Simulation summary

Compound & Space group & System & Functional & Remark & Result \\
\hline
ZnW$_2$O$_4$ & Fd$\bar{3}$m & ε$_{biax}$ = -2.25% in the (111) plane, all other strains zero & DFT (PBEsol) & - & lowest optical phonon frequency at Γ (imaginary shown as negative) -354.9 cm^-1 \\
SnIrCa & P4/nmm & ε$_{biax}$ = +3% in the (001) plane, all other strains zero & PET-OMat-S (machine-learned potential) & - & lowest optical phonon frequency at Γ (imaginary shown as negative) 69.84 cm^-1 \\
CuAg$_2$SbSe$_4$ & I$\bar{4}$ & - & DFT (r2SCAN) & - & lowest optical phonon frequency at Γ (imaginary shown as negative) 17.37 cm^-1; orientation-averaged phonon thermal conductivity at 300 K 0.501 W/mK; phonon thermal conductivity perpendicular to the c-axis at 300 K 0.513 W/mK; c-axis phonon thermal conductivity κ$_{ph}$ at T = 300 K 0.476 W/mK; average lattice thermal conductivity of the isotopically pure crystal at 300 K 0.501 W/mK \\
delafossite CoPdO$_2$ & R$\bar{3}$m & +0.75% strain applied along the [1$\bar{1}$00] axis & MACE-MPA-0 (machine-learned potential) & - & lowest optical phonon frequency at Γ (imaginary shown as negative) 92.10 cm^-1 \\
Ag$_4$SrBa & Immm & - & hybrid DFT (HSE06) & - & lowest optical phonon frequency at Γ (imaginary shown as negative) 14.49 cm^-1 \\
Al$_6$CuRh & Fm$\bar{3}$m & - & PET-OMAD-S (machine-learned potential) & - & lowest optical phonon frequency at Γ (imaginary shown as negative) 93.38 cm^-1 \\
Nb$_8$AsP$_7$ & Cmm2 & pressure: 6 GPa & DFT (r2SCAN) & - & lowest optical phonon frequency at Γ (imaginary shown as negative) 94.02 cm^-1 \\
MgSF & C2/m & - & DFT (PBEsol) & - & lowest optical phonon frequency at Γ (imaginary shown as negative) 102.0 cm^-1 \\
Ba2LaRuO6 & P-1 & -0.5% biaxial strain in the (100) plane & DFT (r2SCAN) & not the ground state & lowest optical phonon frequency at Γ (imaginary shown as negative) 27.41 cm^-1 \\
GaPtF$_6$ & C2/m & - & rVV10 & - & lowest optical phonon frequency at Γ (imaginary shown as negative) 66.41 cm^-1 \\
ZnAu$_2$SiS$_2$Te$_2$ & C2 & - & DFT (r2SCAN) & - & lowest optical phonon frequency at Γ (imaginary shown as negative) 31.37 cm^-1 \\
InPtCa$_2$N & P4/mmm & - & DFT (PBEsol) & - & lowest optical phonon frequency at Γ (imaginary shown as negative) 25.40 cm^-1 \\
In$_2$Au$_2$Sb & P$\bar{3}$m1 & -4.5% uniaxial deformation along [11$\bar{2}$0], cell otherwise fixed & PET-OMAD-S (machine-learned potential) & - & lowest optical phonon frequency at Γ (imaginary shown as negative) 57.29 cm^-1 \\
BiInS$_3$ & Cmc2$_1$ & - & rVV10 & - & lowest optical phonon frequency at Γ (imaginary shown as negative) 20.08 cm^-1 \\
NaTlS & P3m1 & - & PET-OMat-S (machine-learned potential) & - & lowest optical phonon frequency at Γ (imaginary shown as negative) 90.99 cm^-1 \\
MgSnPbTe3 & Imm2 & - & DFT (PBEsol) & - & lowest optical phonon frequency at Γ (imaginary shown as negative) 40.33 cm^-1 \\
NbRb$_2$SeCl$_5$ & I4mm & pressure: 6 GPa & DFT (r2SCAN) & - & lowest optical phonon frequency at Γ (imaginary shown as negative) 50.18 cm^-1; average high-frequency dielectric constant 4.309; long-wavelength index of refraction (isotropic average) 2.076 \\
Au$_2$RhSc & P4/mmm & +1.5% strain applied along the [110] axis & DFT (PBEsol) & - & lowest optical phonon frequency at Γ (imaginary shown as negative) 99.11 cm^-1 \\
SnGeSi$_2$O$_8$ & Cmmm & - & PET-OMat-S (machine-learned potential) & - & lowest optical phonon frequency at Γ (imaginary shown as negative) 147.9 cm^-1; orientation-averaged phonon thermal conductivity at 300 K 20.60 W/mK; average lattice thermal conductivity of the isotopically pure crystal at 300 K 21.28 W/mK \\
AuHfCl$_6$ & P$\bar{1}$ & - & rVV10 & - & lowest optical phonon frequency at Γ (imaginary shown as negative) 56.82 cm^-1 \\
SnPb$_3$Se$_4$ & R$\bar{3}$m & biaxially strained by -2% in the (0001) plane & DFT-LDA & - & lowest optical phonon frequency at Γ (imaginary shown as negative) 27.46 cm^-1 \\
AuCsS & Cmcm & - & DFT (r2SCAN) & - & lowest optical phonon frequency at Γ (imaginary shown as negative) 26.91 cm^-1 \\
Zn2Si & Fm-3m & +2% biaxial strain in the (001) plane & DFT (PBEsol) & - & lowest optical phonon frequency at Γ (imaginary shown as negative) 128.7 cm^-1 \\
HgSr$_2$I$_4$ & R$\bar{3}$m & - & vdW-DF2 & - & lowest optical phonon frequency at Γ (imaginary shown as negative) 14.66 cm^-1 \\
Sn$_4$PtIr & P4/mmm & ε$_{biax}$ = +1.6% in the (001) plane, all other strains zero & PET-OMat-S (machine-learned potential) & - & lowest optical phonon frequency at Γ (imaginary shown as negative) 70.28 cm^-1 \\
Zn$_6$SeTe$_5$ & R3 & - & DFT (r2SCAN) & - & lowest optical phonon frequency at Γ (imaginary shown as negative) 44.24 cm^-1; average high-frequency dielectric constant 7.485; long-wavelength index of refraction (isotropic average) 2.736 \\
EuMg$_2$As$_2$ & P$\bar{3}$m1 & - & PET-OMat-S (machine-learned potential) & - & lowest optical phonon frequency at Γ (imaginary shown as negative) 92.49 cm^-1 \\
ZnLa$_2$O$_4$ & I4/mmm & - & BEEF-vdW & - & lowest optical phonon frequency at Γ (imaginary shown as negative) 104.1 cm^-1 \\
GeTa$_2$C$_2$Sn & I$\bar{4}$m2 & - & PET-OMat-S (machine-learned potential) & - & lowest optical phonon frequency at Γ (imaginary shown as negative) -25.17 cm^-1 \\
CV$_2$ & P$\bar{3}$m1 & +1% strain applied along the [0001] axis & DFT (PBEsol) & - & lowest optical phonon frequency at Γ (imaginary shown as negative) 225.8 cm^-1 \\
LaRu2SiAs & I4mm & - & PET-MAD-S 1.6 (machine-learned potential) & - & lowest optical phonon frequency at Γ (imaginary shown as negative) 96.41 cm^-1 \\
SnTaZrS$_6$ & P3m1 & - & r²SCAN+D3(BJ) & - & lowest optical phonon frequency at Γ (imaginary shown as negative) 23.13 cm^-1 \\